{"formula": "Nb2P4O15", "sg": "P21, No. 4", "xc": "DFT (r2SCAN)", "average electron effective mass [m_e]": 7.50}
{"formula": "(PCl4)(ICl2)", "sg": "P-421m, No. 113", "xc": "r²SCAN+rVV10", "average electron effective mass [m_e]": 2.60}
{"formula": "Rb2PtS2", "sg": "Immm, No. 71", "xc": "r²SCAN+rVV10", "average electron effective mass [m_e]": 0.86}
{"formula": "ZnWO3F2", "sg": "Cmcm, No. 63", "xc": "DFT (r2SCAN)", "average electron effective mass [m_e]": 1.40}